DFT results

Crystal, Symmetry, Theory, Remark, Energy of formation [eV per atom]
C5TaZr4, I4/mmm, DFT (PBE), doubtful: it includes the strain energy of another functional's geometry, -0.87